Calculated properties

Calculations on ZnScInO4 in R3m, No. 160 (biaxial ε∥ = +2%, (0001) plane) with WC yield a CBM effective mass of 0.25 m_e.
Calculations on AlTlAgNaS4 in I-4, No. 82 (in the unit cell of CuAgTlAlS4) with DFT-HSE06 yield a CBM effective mass of 0.31 m_e.
Calculations on HfPt2Se6 in C2/m with r²SCAN+rVV10 yield a CBM effective mass of 0.61 m_e.
With DFT-PBEsol, we obtain for Cs2SeS2 in Cmc2_1, No. 36 (-1% uniaxial strain parallel to [001]) a CBM effective mass of 0.57 m_e.